Computed values

Compound; Symmetry; Theory; Remark; Pugh ratio (K/G); v_l [km s⁻¹]; Shear wave velocity [km s⁻¹]; Mean sound velocity v_m [km s⁻¹]; T_Debye [K]; κ_min [W/m-K]
EuCu2Ge2; I4/mmm; r²SCAN; metallic, and in good metals electrons carry most of the heat; 1.72; 4.46; 2.55; 2.83; 324; 0.78
Y2Fe2Ir3B4; Fmmm; r²SCAN; metallic, and in good metals electrons carry most of the heat; 2.63; 5.40; 2.71; 3.04; 381; 1.1
Ti5Ag; Cmmm; r²SCAN; metallic, and in good metals electrons carry most of the heat; 2.48; 5.62; 2.88; 3.22; 371; 0.94
Sr2Rh7P6; P-421m; r²SCAN; metallic, and in good metals electrons carry most of the heat; 2.29; 5.62; 2.95; 3.30; 383; 0.97
Zr4Ni; P-1; r²SCAN; metallic, and in good metals electrons carry most of the heat; 3.70; 4.50; 2.01; 2.26; 246; 0.63
AgVO(AsO4); C2/c; r2SCAN+U; -; 2.36; 5.81; 3.02; 3.38; 441; 1.3
AlCrSnO6; P4_2nm; r2SCAN+U; -; 1.91; 8.37; 4.65; 5.18; 715; 2.1
potassium dithionate; P321; r²SCAN; -; 1.50; 3.53; 2.10; 2.32; 267; 0.64